Simulation summary

formula  symmetry  case  method  remark  net spin magnetisation per cell [Bohr magnetons]  maximum local spin moment [Bohr magnetons]
Cd6STe5  C222  point defect Sb_Te (site 1 of 3), 1 in 20  MS1  doubtful: the moment doesn't fit the electron count, so bands are partly filled on this k-mesh  0.758  0.142
Al2CaTe4  Cccm  point defect Bi_Te (site 2 of 2), 1 in 16  r2SCAN meta-GGA  -  1  0.292
Cu2SiS3  Cmc21  point defect Co_Si, 25% Co  DFT (PBEsol)  doubtful: the moment doesn't fit the electron count, so bands are partly filled on this k-mesh  1.437  1.117
Ag2Cr2O7 (silver dichromate)  P-1  point defect Mg_Ag (5-fold site), 1 in 8  WC  -  1  0.576
trirutile-type Bi2MgO6  -  point defect N_O (site 1 of 2), 1 in 24  DFT-LDA  -  0.938  1.022
GaBP2  P-4m2  point defect H_i⁰, 32-atom cell  mBJ  -  1  0.330
ordered Rb0.5Na0.5MgBi  P4mm  point defect V_Mg⁰, 24-atom cell  r2SCAN meta-GGA  doubtful: the moment doesn't fit the electron count, so bands are partly filled on this k-mesh  0.667  0.149
Na2SVO4F3  P-1  point defect v_O⁰ (site 4 of 4), 44-atom cell  DFT (PBEsol)  -  8  1.641